Simulation summary

transition-state theory on optB88-vdW//r²SCAN+rVV10 predicts that the reaction O-[C6H11]* + HfCl4 → O-HfCl3* + [C6H11]Cl at a full inhibitor layer of 3-hexyne (bound by hexyne + H* → C6H11*; 2.8 per nm²), less one molecule per cell, on Cu native-oxide surrogate, Cu₂O(100) with 5.6 bridging OH per square nanometer (supercell area 1.43 nm², p_gas = 10 Pa) (remark: not checked against measurements; a higher saddle may lie on the way; a surface atom is drawn up, over an unknown barrier; an unconfirmed saddle; other bonds change too; with estimated vibrations) has a log10 of the net rate per site in s⁻¹ at 150 °C, ignoring competing reactions of -26.7, a log10 of the net rate per site in s⁻¹ at 250 °C, ignoring competing reactions of -20.4 and a log10 of the net rate per site in s⁻¹ at 350 °C, ignoring competing reactions of -17.1.
transition-state theory on ωB97M-V//r²SCAN+rVV10 gives the reaction N-H* + Hf(NMe2)4 → N-Hf(NMe2)3* + HNMe2 (Hf(NMe2)4 = tetrakis(dimethylamido)hafnium) at a full inhibitor layer of 1,2,4-triazole (bound by triazole + NH2* → C2H2N3* + NH3; 3.4 per nm²), less one molecule per cell, on amorphous Si3N4 with 4.3 NH2 and 4.3 NH per nm² (1.16 nm² cell, gas at 10 Pa) (remark: not checked against measurements; its edge-sharing tetrahedra may be unusually reactive; one patch of a glass that a learned potential made; the slab has a lower form; with estimated vibrations) a log10 of the net rate per site in s⁻¹ at 150 °C, ignoring competing reactions of -3.3, a log10 of the net rate per site in s⁻¹ at 250 °C, ignoring competing reactions of -3.6 and a log10 of the net rate per site in s⁻¹ at 350 °C, ignoring competing reactions of -3.9.
transition-state theory on optB88-vdW//r²SCAN+rVV10 gives the reaction O-[C5H13O2Si]* + HfCp2Me2 → O-Hf(C5H5)2Me* + [C5H13O2Si]Me (HfCp2Me2 = bis(cyclopentadienyl)dimethylhafnium) at a full inhibitor layer of trimethoxy(propyl)silane (bound by Si(nPr)(OMe)3 + H* → SiC5H13O2* + CH4O; 2.8 per nm²), less one molecule per cell, on amorphous SiO₂ with 4.1×10¹⁴ OH/cm² (supercell area 1.45 nm², p_gas = 10 Pa) (remark: not checked against measurements; a higher saddle may lie on the way; from a constrained structure, not a true saddle; one patch of a glass that a learned potential made; the slab has a lower form; with estimated vibrations) a log10 of the net rate per site in s⁻¹ at 150 °C, ignoring competing reactions of -20.6, a log10 of the net rate per site in s⁻¹ at 250 °C, ignoring competing reactions of -17.3 and a log10 of the net rate per site in s⁻¹ at 350 °C, ignoring competing reactions of -15.0.
transition-state theory on optB88-vdW//r²SCAN+rVV10 gives the reaction HfCl4 → HfCl3* + Cl* at a full inhibitor layer of butylphosphonic acid (bound by BuPO3H2 → PC4H10O3* + ½ H2; 5.7 per nm²) on clean (0001) surface of ruthenium (supercell area 1.57 nm², p_gas = 10 Pa) (remark: not checked against measurements; a higher saddle may lie on the way; an inhibitor lifts off the surface, over an unknown barrier; from a constrained structure, not a true saddle; includes a rearrangement of the surface; the inhibitors move aside, over an unknown barrier; the reference layer relaxed to a lower form; with estimated vibrations) a log10 of the net rate per site in s⁻¹ at 150 °C, ignoring competing reactions of -21.6, a log10 of the net rate per site in s⁻¹ at 250 °C, ignoring competing reactions of -17.6 and a log10 of the net rate per site in s⁻¹ at 350 °C, ignoring competing reactions of -14.8.
transition-state theory on rev-vdW-DF2//r²SCAN+rVV10 predicts that the reaction [C4H9S]* + Ru(C6H6)(chd) → [C4H9S]Ru(C6H6)* + chd (Ru(C6H6)(chd) = (benzene)(1,3-cyclohexadiene)ruthenium) at a full inhibitor layer of butanethiol (bound by BuSH → C4H9S* + ½ H2; 5.6 per nm²) on clean TiN(100) (supercell area 1.78 nm², p_gas = 10 Pa) (remark: not checked against measurements; from a constrained structure, not a true saddle; its electronic state is in doubt; the final products' energy is unknown; the reference layer relaxed to a lower form; with estimated vibrations) has a log10 of the net rate per site in s⁻¹ at 150 °C, ignoring competing reactions of -67.6, a log10 of the net rate per site in s⁻¹ at 250 °C, ignoring competing reactions of -54.9 and a log10 of the net rate per site in s⁻¹ at 350 °C, ignoring competing reactions of -46.2.
transition-state theory on ωB97M-V//r²SCAN+rVV10 predicts that the reaction Hf(NMe2)4 → Hf(NMe2)3* + NMe2* (Hf(NMe2)4 = tetrakis(dimethylamido)hafnium) on adsorbate-free amorphous HfO₂ (supercell area 1.19 nm², p_gas = 10 Pa) (remark: r2SCAN+rVV10 missed its lab check on sticking probabilities; one patch of a glass that a learned potential made; other bonds change too; the adsorbed molecule has a nearly broken bond) has a log10 of the net rate per site in s⁻¹ at 150 °C, ignoring competing reactions of 4.1, a log10 of the net rate per site in s⁻¹ at 250 °C, ignoring competing reactions of 4.1, a log10 of the net rate per site in s⁻¹ at 350 °C, ignoring competing reactions of 4.0 and a log10 of the net rate per site in s⁻¹ at 450 °C, ignoring competing reactions of 4.0.
transition-state theory on optB88-vdW//r²SCAN+rVV10 predicts that the reaction N-H* + Si3H8 → N-SiH(SiH3)2* + H2 on a-Si₂N₂O surface with 1.7 NH₂ nm⁻², 3.4 OH nm⁻² and 3.4 NH nm⁻² (supercell area 1.18 nm², p_gas = 10 Pa) (remark: r2SCAN+rVV10 missed its lab check on sticking probabilities; its edge-sharing tetrahedra may be unusually reactive; one patch of a glass that a learned potential made; the slab has a lower form; with estimated vibrations) has a log10 of the net rate per site in s⁻¹ at 150 °C, ignoring competing reactions of -13.2, a log10 of the net rate per site in s⁻¹ at 250 °C, ignoring competing reactions of -10.9, a log10 of the net rate per site in s⁻¹ at 350 °C, ignoring competing reactions of -9.4 and a log10 of the net rate per site in s⁻¹ at 450 °C, ignoring competing reactions of -8.3.
transition-state theory on rev-vdW-DF2//r²SCAN+rVV10 predicts that the reaction N-H* + SiMe3(NMe2) → N-SiMe3* + HNMe2 (SiMe3(NMe2) = (dimethylamino)trimethylsilane) on AlN(0001), with NH2 on three in four of the top Al atoms and NH3 on the rest (1.00 nm² cell, gas at 10 Pa) (remark: this method missed its lab check on sticking probabilities; a lower path may exist; the polar slab has an unscreened field) has a log10 of the net rate per site in s⁻¹ at 150 °C, ignoring competing reactions of -29.5, a log10 of the net rate per site in s⁻¹ at 250 °C, ignoring competing reactions of -24.5, a log10 of the net rate per site in s⁻¹ at 350 °C, ignoring competing reactions of -21.1 and a log10 of the net rate per site in s⁻¹ at 450 °C, ignoring competing reactions of -18.6.